Computed values

[LDA on r²SCAN+rVV10 geometries] free-standing (001) slab of polar orthorhombic (Pca21) ZrO2 with 6 cation layers, c-axis polarization, per 27 Å² cell: 1 extra NH2⁻ on the positive side, 1 extra H⁺ on the negative side (remark: not checked against measurements; rough, as the bare film leaves this phase): energy change from the bare film (per pair of charges put on the faces, taking up NH3, negative if favorable) = -0.912 eV
[one-shot HSE06 on r²SCAN+rVV10 orbitals and geometries] free-standing (001) slab of polar orthorhombic (Pca21) Hf0.5Zr0.5O2 with 6 cation layers, polar axis c, Hf and Zr in alternate planes, with 1 × (O replaced by N on the positive face and O replaced by F on the negative face) per 26 Å² cell (remark: not checked against measurements; rough, as the bare film leaves this phase): energy change from the bare film (per pair of charges put on the faces, taking up HF and NH3 and giving off H2O, negative if favorable) = 2.676 eV